Task: estimate the HSE06 result for LaScO3 (P2/c) (remark: doubtful: it includes the strain energy of another functional's geometry).
Answer: enthalpy of formation -3.50 eV atom⁻¹

Task: estimate the PBEsol result for SrEuHg4Sn4 (P4mm).
Answer: enthalpy of formation -0.36 eV atom⁻¹

Q: What does LDA give for AuLi4 (I4/m) (remark: doubtful: it includes the strain energy of another functional's geometry)?
A: The enthalpy of formation is -0.32 eV atom⁻¹.

Task: estimate the r²SCAN+SOC result for Au4Ag4Sn (I4/mmm) (remark: doubtful: it includes the strain energy of another functional's geometry).
Answer: enthalpy of formation -0.04 eV atom⁻¹